Compound, Symmetry, System, Method, Remark, Isotropic hyperfine parameter a(⁶⁹Ga) [MHz], Axial hyperfine coupling constant b of ⁶⁹Ga (with A∥ = a + 2b) [MHz]
wurtzite GaN, P63mc, "Au on Ga's site, charge 0, spin 1, about Cs symmetry, nucleus: Ga with 4 N at 1.93 to 1.95 Å, 3.32 Å from the atom with the most spin, mean of 2 alike", DD-PBE0 on HSE06 geometries, the ground state is unsure; the isotropic part lacks core polarization, -27.7, -0.60
beta-gallium sesquioxide, C2/m, "bromine at the oxygen position, charge +2, spin 1/2, on the O site with 3 Ga at a mean 1.91 Å, about C1 symmetry, nucleus: Ga with 5 O at 1.90 to 2.05 Å and 1 Br at 2.64 Å, 4.91 Å from the atom with the most spin", r2SCAN on HSE06 geometries, this charge is never the stable one; the isotropic part lacks core polarization; in a test radical the isotropic part was over 25% off the all-electron value, -24.9, 3.25